Calculated properties

LAK gives cubic Laves phase YbFe2 (remark: 4f moments left out) a density of electronic states g(E) within roughly 0.4 eV on either side of the Fermi level of 1.184 states/eV per atom, a spin polarization near the Fermi level of -77.47 % and a maximum spin magnetic moment on a single atom of 2.720 μ_B.

PBEsol predicts that neutral antisite Fe on the Sr sublattice in lithium strontium iron nitride LiSr2Fe2N3 in C2/c, monoclinic (32-atom cell) has a density of electronic states g(E) within roughly 0.4 eV on either side of the Fermi level of 0.403 states/eV per atom, a spin polarization near the Fermi level of -8.79 %, a net magnetic moment of the simulation cell (spin only) of 2.398 μ_B and a maximum spin magnetic moment on a single atom of 2.186 μ_B.

optB86b-vdW gives a neutral Nb-on-V antisite in TaNb2VN4 in P-6m2 (32-atom cell) a density of electronic states g(E) within roughly 0.4 eV on either side of the Fermi level of 0.167 states/eV per atom.

LDA predicts that a neutral vacant Mo site in Mo-Ni compound Mo3Ni in Pm-3n, cubic (32-atom cell) has a density of electronic states g(E) within roughly 0.4 eV on either side of the Fermi level of 1.089 states/eV per atom.

LDA predicts that neutral antisite Sn on the Si sublattice (site 5 of 12) in ordered Sn0.1875Ge0.0625Si0.75 in Cm, monoclinic (32-atom cell) has a density of electronic states g(E) within roughly 0.4 eV on either side of the Fermi level of 0.143 states/eV per atom.

PBEsol predicts that Zr3Co2In3 in P31m has a density of electronic states g(E) within roughly 0.4 eV on either side of the Fermi level of 0.611 states/eV per atom.

r2SCAN+SOC predicts that a neutral vacant Ta site (site 4 of 5) in ordered Ta7W0.5Mo0.5 in P4/mmm, tetragonal (32-atom cell) has a density of electronic states g(E) within roughly 0.4 eV on either side of the Fermi level of 1.127 states/eV per atom.

r2SCAN predicts that a neutral vacant Cu site (site 4 of 5) in Au-Cu-Sn compound AuCu7Sn8 in P2/m, monoclinic (32-atom cell) has a density of electronic states g(E) within roughly 0.4 eV on either side of the Fermi level of 0.326 states/eV per atom.

rVV10 gives NbIr8 in I4/mmm a density of electronic states g(E) within roughly 0.4 eV on either side of the Fermi level of 0.917 states/eV per atom.

HSE06 predicts that a neutral vacant Cu site in calcium copper silicide CaCu4Si3 in P4/mmm, tetragonal (32-atom cell) has a density of electronic states g(E) within roughly 0.4 eV on either side of the Fermi level of 0.305 states/eV per atom.

r2SCAN+SOC predicts that the titanium nickel antimonide Ti2Ni9Sb in P4/mmm, tetragonal has a density of electronic states g(E) within roughly 0.4 eV on either side of the Fermi level of 0.471 states/eV per atom.

r2SCAN predicts that the magnesium cobalt copper oxide MgCoCuO3 in Pmn21, orthorhombic has a density of electronic states g(E) within roughly 0.4 eV on either side of the Fermi level of 0.370 states/eV per atom and a maximum spin magnetic moment on a single atom of 2.643 μ_B.